Simulation summary

Task: estimate the LDA on r²SCAN+rVV10 geometries result for an unsupported (001) nanosheet comprising 6 cationic layers of antipolar Pbca-Hf₀.₅Zr₀.₅O₂ (indexed with a = 10.0 Å, b = 5.2 Å, c = 5.1 Å, alternating Hf/Zr layers, coverage of 2 HF per 53 Å² surface cell on each side) (remark: not checked against measurements; the bare film is only metastable).
Answer: E_ads per HF on the clean slab (negative if exothermic) -2.958 eV

Task: estimate the transition-state theory on r²SCAN+rVV10 result for the reaction Si-Si + NH3 → Si-NH2 + H-Si of one molecule with one Si-Si bond in non-crystalline SiOₓ of composition x = 1.75 (Si₄₀O₇₀ cell) (reaction at one typical bond 2.31 Å long, with 3 O and 1 Si around the attacked silicon and 3 O and 1 Si around the outgoing one, whose remaining bonds lie 104°, 112° and 113° from the reacting bond) (remark: not checked against measurements; the glass is a bond-switching model; other bonds change too; includes the molecule's move from another atom, where it may react more easily; no tunnelling or back reaction).
Answer: base-10 logarithm of the ZPE-inclusive rate prefactor in s⁻¹ at 25 °C 15.4, log₁₀ k (k in s⁻¹, from the reactant complex, 400 °C) -7.5, base-10 logarithm of the ZPE-inclusive rate prefactor in s⁻¹ at 400 °C 14.1, log₁₀ k (k in s⁻¹, from the reactant complex, 900 °C) 1.3 and base-10 logarithm of the ZPE-inclusive rate prefactor in s⁻¹ at 900 °C 13.7

Q: What does DFT-PBEsol give for diffusion of the interstitial N along the Σ11 (113)[1-10] symmetric tilt grain boundary in fluorite NiSi2 (remark: not checked against measurements; some host atoms leave their sites in the lowest form)?
A: The energy of the defect at the boundary minus that of the same defect in bulk NiSi₂ is -1.70 eV.

Task: estimate the r²SCAN+rVV10 result for a (0001) slab in vacuum with 6 cation layers cleaved from bulk wurtzite GaN (space group P6_3mc) (OH⁻/H⁺ adsorbed on the positive/negative polar surface, 1 of each per 2×2 supercell of area 35 Å²) (remark: not checked against measurements; without spin, though a triplet is lower in r2SCAN+rVV10; it may have no barrier to the lower form; only metastable).
Answer: ⟨dM–N⟩ for μ_3-N at the negative polar surface 1.87 angstrom, average Bader charge of N bonded to 3 cations at the negative polar face -1.44 e, mean bond distance to the cations for 3-coordinate NH on the negatively polarised face 1.95 angstrom and mean Bader charge on NH bonded to 3 cations at the negative polar face -1.06 e

Q: What does CCSD(T)//ωB97X-D3(BJ) give for the FeH(CO)₂⁺ + CO + 2e⁻ channel in electron ionization of gas-phase FeH(CO)₃ (remark: not checked against measurements; some of this molecule's thresholds have a large triples correction; a ground state's spin is unsure; a structure keeps a stray imaginary mode)?
A: The thermochemical threshold at 0 K is 9.12 eV.

Task: estimate the PBEsol on rescaled r²SCAN geometries result for a freestanding (100) thin film (t = 3.06 nm) of RuSi (ruthenium monosilicide) in Pm-3m, no. 221 (21 atomic layers, Si-terminated on both sides, T = 300 K, transport along [010]) (remark: not checked against measurements).
Answer: ballistic electrical conductance per unit transverse length 19.3 G₀/nm, conductance per unit cross-section in the ballistic limit 0.488 ×10¹⁵ S/m², conductance per unit cross section relative to bulk in the ballistic limit 1.07 and ratio of electrical conductivity to that of the bulk for a common constant relaxation time 0.664

Task: estimate the DFT-r2SCAN result for the N_B defect in cubic boron nitride (+1 charge state, C_3v configuration).
Answer: average distance between the defect N atom and 3 neighboring N atoms 1.469 angstrom and total spin moment m_spin 1 Bohr magnetons

Q: What does binary-encounter-Bethe (BEB) theory on G0W0 levels//ωB97X-D3(BJ) give for gaseous WO2Et2 (name: diethyldioxotungsten) (remark: not checked against measurements)?
A: The maximum total EI cross section is 19.7 Å² and the energy of the electron-impact ionisation cross-section maximum is 78 eV.

Task: estimate the transition-state theory on HSE06-D3(BJ)//r²SCAN+rVV10 result for the reaction Cr(CO)6 → Cr(CO)5* + CO (neutral ligand's displacement) on hydroxylated alpha-Al₂O₃ (0001) surface with 15.3 bridging OH groups per square nanometre (periodic surface cell, 1.37 nm²) (remark: not checked against measurements; the saddle may be that of another motion).
Answer: decadic logarithm of the rate per available site in 1/s, from the gas phase over the barrier, at 1 Torr and 100 °C -12.1, decadic logarithm of the rate per available site in 1/s, from the gas phase over the barrier, at 1 Torr and 200 °C -9.0, decadic logarithm of the rate per available site in 1/s, from the gas phase over the barrier, at 1 Torr and 300 °C -7.0, decadic logarithm of the rate per available site in 1/s, from the gas phase over the barrier, at 1 Torr and 400 °C -5.6, lg(k/s⁻¹), adsorbed state → TS, at 100 °C -6.9 and lg(k/s⁻¹), adsorbed state → TS, at 200 °C -2.5

Task: estimate the r²SCAN with semicore states result for a Ga atom (bonded to 5 O at 1.89 to 2.05 Å) in a-In–Ga–Zn–O with cation ratio In:Ga:Zn = 1:2:1 (quenched structure 8, no defects) (remark: such values missed their lab check; a learned potential made the glass).
Answer: C_Q(⁷¹Ga) -10.9 MHz

Q: What does PBEsol ΔSCF on r²SCAN+rVV10 geometries give for an N atom (bonded to 2 C and Ta, and to Mo of the surface; one of 2 alike) of intact adsorbed Ta(NtBu)(NEt2)3 on bare (110)-oriented molybdenum surface (coverage 0.65 × 10¹⁴ cm⁻²) (remark: not checked against measurements)?
A: The core-level N 1s binding-energy shift (relative to N bonded to 2 C and Ta in gaseous Ta(NtBu)(NEt2)3, after adding the adsorbate-free surface's work function) is 0.16 eV.

Q: What does ωB97X-D3(BJ) give for the pre-reactive complex for the protonolysis reaction ScCl₃ + CH₃CH₂OH → Sc(CH₃CH₂O)Cl₂ + HCl in the gas phase (total electron spin 0)?
A: The H-Cl internuclear distance for the bond formed in going from reactants to products is 2.99 angstrom and the Mayer bond index of the H-Cl bond that the reaction creates is 0.00.